Calculated properties

[PBEsol] PtRh5 (space group No. 65): bulk modulus = 295 GPa
[PBEsol] Cu3Co (space group No. 139): bulk modulus = 180 GPa
[PBEsol] Ta2Mo5 (space group C2/m): bulk modulus = 261 GPa
[PET-MAD-S 1.6 (machine-learned potential)] In3AgAs2S2 (space group No. 115): bulk modulus = 54 GPa
[PBEsol] ordered MnS0.5Te0.5 (space group No. 122) (remark: not the ground state): bulk modulus = 32 GPa
[PBEsol] Cr2GdGe2 (space group No. 139): bulk modulus = 107 GPa
[PBEsol] Al6Ir5 (space group No. 71): bulk modulus = 212 GPa
[SevenNet-0 (machine-learned potential)] Sn2Ge4SeTe5 (space group No. 12): bulk modulus = 36 GPa
[rVV10] ordered Ga0.875Al0.125Se (space group No. 156): bulk modulus = 31 GPa
[SevenNet-0+D3(BJ) (machine-learned potential)] C11H20N2S3 (space group No. 1): bulk modulus = 15 GPa
[r2SCAN] Ga3Au4La (space group No. 123): bulk modulus = 99 GPa
[MACE-MPA-0 (machine-learned potential)] TlMgO6Br (space group No. 163): bulk modulus = 100 GPa
[HSE03] Al2CdO4 (space group No. 74), keeping the CdFe2O4 lattice: bulk modulus = 124 GPa
[PBEsol] Al2Co8MoW (space group No. 156): bulk modulus = 251 GPa
[PBEsol] Al3AgCd4 (space group No. 123): bulk modulus = 73 GPa
[PBEsol] PbBi2O6 (space group P-31m): bulk modulus = 84 GPa
[PBEsol] HgBeS2 (space group R3m): bulk modulus = 70 GPa
[PET-MAD-S 1.6 (machine-learned potential)] In3AsS3 (space group No. 11): bulk modulus = 56 GPa
[SevenNet-0 (machine-learned potential)] FePd7 (space group Fm-3m): bulk modulus = 164 GPa
[PET-OMat-S (machine-learned potential)] FeLi2O4 (space group No. 63) (remark: not the ground state): bulk modulus = 51 GPa
[MACE-MPA-0 (machine-learned potential)] Sn5Si10C (space group No. 156): bulk modulus = 64 GPa
[r2SCAN] Al6N4PAs (space group P3m1), on the lattice of Ga6N4PAs: bulk modulus = 106 GPa
[r2SCAN] In2CN2O2 (space group No. 164): bulk modulus = 148 GPa
[SevenNet-0 (machine-learned potential)] GdY3Ti4O12 (space group Pm) (remark: not the ground state): bulk modulus = 166 GPa
[PET-OMat-S (machine-learned potential)] Ga3InSbAs3 (space group No. 1): bulk modulus = 52 GPa
[PBEsol] AlMo2Nb3 (space group No. 123): bulk modulus = 197 GPa
[PBEsol] TiWSr2O6 (space group No. 12): bulk modulus = 190 GPa
[PBEsol] Ni2CoTi (space group No. 123), keeping the TiNi2Pd lattice: bulk modulus = 131 GPa
[r2SCAN] fergusonite NbYO4 (space group No. 15): bulk modulus = 151 GPa
[PBEsol] Pt3Rh (space group No. 59): bulk modulus = 285 GPa
[PET-OMAD-S (machine-learned potential)] BeHgZn2S4 (space group R3m): bulk modulus = 72 GPa
[SevenNet-0 (machine-learned potential)] KSbSe2 (space group P4/mbm): bulk modulus = 15 GPa